Simulation summary

At the RPBE//rev-vdW-DF2 level, the step in which adsorbed cyclo[CH2CH2CH2CHCH] gives up H to the Al-terminated ZrAl3(110) surface of the D0_23 phase, leaving cyclo[CH2CH2CHCHCH]* (remark: not checked against measurements) shows a ΔE of reaction with adsorbates at infinite separation of 0.27 eV.
At the PBEsol on HSE06 geometries level, a pair made of a calcium substitutional on gallium and a calcium substitutional on gallium in wurtzite gallium nitride (charge -1, spin 1/2, about Cs symmetry, nucleus: Ga with 4 N at 1.94 to 1.96 Å, 3.36 Å from the atom with the most spin) (remark: the isotropic part lacks core polarization) shows an isotropic hf interaction constant a of ⁶⁹Ga of -14.1 MHz and a ⁶⁹Ga anisotropic hyperfine parameter b (A∥ = a + 2b) of 0.57 MHz.